First-principles data

OH-terminated amorphous SiO<sub>2</sub> (4.1 OH nm⁻²), reaction O-H* + O-Y(MeCp)2* → (O)2Y(MeCp)* + MeCpH (later ligand exchange; following O-H* + Y(MeCp)3 → O-Y(MeCp)2* + MeCpH; the grafted Y is bonded to one O and one OH of the surface), slab area 1.45 nm² per cell; r2SCAN+rVV10 (remark: this method missed its lab check on barriers; one patch of a glass that a learned potential made); activation barrier (from the start of the path) 0.72 eV; reverse barrier (from the adsorbed products) 0.67 eV